Computed values

When Mo3Co2N (P4_132, No. 213) is calculated with r2SCAN, the ρ_calc is 9.54 g cm⁻³, the energy relative to the most stable decomposition products is 35 meV/atom, the atomisation energy per atom is 5.34 eV/atom and the DOS at the Fermi level is 0.73 per eV per atom. We ran phonons alone in r2SCAN, at 300 K on ZrTiAs (I4/mmm, No. 139) and found that its electron λ_mfp (300 K, r2SCAN, any SOC correction applied) is 9.4 nm and its electron-phonon resistivity ρ_e-ph at T = 300 K is 20.25 micro-ohm cm. We ran r2SCAN on a BiIn2O5(10-1) slab (C2/c, No. 15) and found that its specific surface energy is 0.65 J/m^2. We ran HSE06 on Cu2CdSiTe2S2 (C2, No. 5) and found that its ε(0) is 10.1. When Ca2HoTaO6 (P2_1/c, No. 14) is calculated with r2SCAN, the E_form is -3.50 eV/atom. In experiments on InAs (F-43m), the cohesive energy is 145 kcal/mol. In experiments on InAs (zincblende, F-43m), the density is 5.69 g/cm³ (300 K). We ran r2SCAN+rVV10 on indium arsenide (Pnnm, No. 58) and found that its ρ_calc is 5.60 g cm⁻³ and its atomisation energy per atom is 3.14 eV/atom. When sulvanite-type copper vanadium telluride (P-43m, No. 215) (temperature: 900, carriers: electrons, doping: 19) is calculated with r2SCAN, the ratio of the maximum n-type power factor along the best axis to the worst-axis power factor at the same carrier concentration (AMSET, 900 K) is 1.0, the maximum n-type thermoelectric figure of merit at 900 K for an assumed κ_L is 1.79, the CBM deformation potential E_def is 1.2 eV and the high-frequency dielectric constant used as input to AMSET is 10.7. When Lu2O2(O2) (C2/m, No. 12) is calculated with Boltzmann equation in r2SCAN, the coherence fraction κ_C/(κ_P + κ_C) at 300 K from r2SCAN BTE calculations is 0.75 %, the ratio of maximum to minimum directional lattice thermal conductivity at 300 K from the Boltzmann transport equation with the r2SCAN functional is 1.25, the lattice thermal conductivity along the least conductive direction at 300 K (BTE, r2SCAN) is 18.12 W/m·K, the average frequency-normalised phonon linewidth at 300 K (Boltzmann transport, r2SCAN) is 1.12 % and the avg. lattice thermal conductivity (LTC) at 300 K with the r2SCAN meta-GGA is 20.8 W/m·K.